Computed values

Formula, Symmetry, System, Functional, Remark, Result, experimental value
InGaNb2O8, P2, -, r²SCAN, -, compression modulus 198 GPa, -
AgBrCl, Cm, -, rVV10, -, heat of formation -0.52 eV/atom, -
Cs4RhO4, C2/m, "(010) face, 6.6-Å-thick slab", HISS, -, maximum site-projected spin moment 1.601 μ_B, -
VGeO4, I41md, -, LAK, -, calculated band gap E_g 1.03 eV, -
Fe3PtN, Pm-3m, -, r²SCAN, -, electronic density of states near the Fermi level (within about 0.4 eV) 0.686 states/eV per atom; spin polarization around the Fermi energy -74.16 %; maximum site-projected spin moment 2.756 μ_B, -
TaPt, Pmma, "(001) face, 14.9-Å-thick slab", HSE06, -, calculated band gap E_g 0.00 eV, "bulk TaPt (phase not stated): band gap = 0 eV (a metal, no gap)"
Ca2PtO4, Pbam, "(100) face, 5.7-Å-thick slab", SCAN+rVV10, -, CBM depth below vacuum 3.70 eV, -
Ti2Ni3Cu3, R32, "(10-10) face, 3.9-Å-thick slab", LDA, -, work function φ 4.09 eV, -
VNbO4, Cm, "neutral V vacancy (5-fold site), 36-atom cell", r²SCAN, -, electronic density of states near the Fermi level (within about 0.4 eV) 0.102 states/eV per atom; spin polarization around the Fermi energy 78.93 %; total magnetization of the cell 7 μ_B; maximum site-projected spin moment 1.512 μ_B, -
Zr4IrGa, P4/mcc, "neutral Zr vacancy, 24-atom cell, from the pure elements", rev-vdW-DF2, doubtful: it includes the strain energy of another functional's geometry, formation energy 2.96 eV, -
SrPdNiGa5, Imm2, "(010) surface, 10.7 Å film", r²SCAN, -, work function φ 3.95 eV, -
CaY2O2, I4/mmm, "(100) face, 5.8-Å-thick slab", LDA, doubtful: it includes the strain energy of another functional's geometry, specific surface energy 0.87 J/m2, -
K3ZrTa2O9, P-3m1, "neutral Ta vacancy, 30-atom cell, from the pure elements", mBEEF, doubtful: it includes the strain energy of another functional's geometry, formation energy 19.07 eV, -
FeB2O4, C2/c, "neutral B-on-Fe antisite, 28-atom cell, from the pure elements", optPBE-vdW, not the ground state; doubtful: it includes the strain energy of another functional's geometry, formation energy 2.63 eV, -
Hf5Rh4Zn, P4/mmm, "Nb_Hf center (site 1 of 3), 1-in-20 replacement", PBEsol, -, electronic density of states near the Fermi level (within about 0.4 eV) 0.762 states/eV per atom, -
BiSeI, P21/m, "sheet, 2 monolayers", HSE06+D3, -, energy of cleavage 0.16 J/m2, -
chalcopyrite AgGaS2, I-42d, "Cr_Ag center, 1-in-8 replacement", MACE-MPA-0 (machine-learned potential), -, substitutional energy 0.44 eV, -
YNpH4, P4/mmm, -, vdW-DF2, -, electronic density of states near the Fermi level (within about 0.4 eV) 0.638 states/eV per atom; spin polarization around the Fermi energy 53.28 %; maximum site-projected spin moment 3.822 μ_B; NpH2–YH2 mixing energy (Fm-3m endmembers as reference) -4.898 meV per atom, -
SiSSe, P21/c, "sheet, 2 layers", vdW-DF-cx, -, CBM depth below vacuum 3.34 eV, -
YRu2Ga2C, P4/mmm, "neutral V_C center, 24-atom cell, μ_i = μ_i(pure element)", HSE06, doubtful: it includes the strain energy of another functional's geometry, formation energy -0.71 eV, -
KAuCdS2, P2/c, "(010) surface, 16.0 Å film", PBEsol, -, E_vac − E_VBM 4.94 eV, -
YGaAl2N4, Pm, "Zn_Ga center, 1-in-4 replacement", r²SCAN, -, substitutional energy 2.33 eV, -
La3SnSb2, Immm, "(010) face, 9.7-Å-thick slab", PBEsol, -, specific surface energy 0.62 J/m2, -
B1 ScS, -, "Pd_Sc center, 1-in-16 replacement", r²SCAN, doubtful, substitutional energy 1.99 eV, -
Ti4CrGe3, I4/mcm, "(101) face, 4.4-Å-thick slab", HSE12s, doubtful: it includes the strain energy of another functional's geometry, specific surface energy 1.99 J/m2, -
IrPTe, Pmn21, "(010) face, 19.6-Å-thick slab", SevenNet-l3i5 (machine-learned potential), -, specific surface energy 0.98 J/m2, -
V, Fd-3m, "(001) face, 8.0-Å-thick slab", TM, -, work function φ 3.68 eV, "V (bcc, Im-3m): work function = 4.3 eV (photoelectric emission)"
Ag2AlGaTe4, I-4, "Ge_Al center, 1-in-4 replacement", WC, doubtful: it includes the strain energy of another functional's geometry, substitutional energy 1.51 eV, -
SnPt3S2Se6, Pm, -, r²SCAN+D3(BJ)+SOC, -, calculated band gap E_g 0.70 eV, -
Sc2TeSe, R3m, -, PBEsol, -, heat of formation -1.48 eV/atom, -
Mg3Cd2HgTe6, Cm, "neutral V_Te center (site 3 of 6), 36-atom cell, μ_i = μ_i(pure element)", r²SCAN, -, formation energy 2.08 eV, -
Ta3W2Mo2, P-1, "(010) surface, 11.9 Å film", r²SCAN, -, work function φ 4.15 eV, -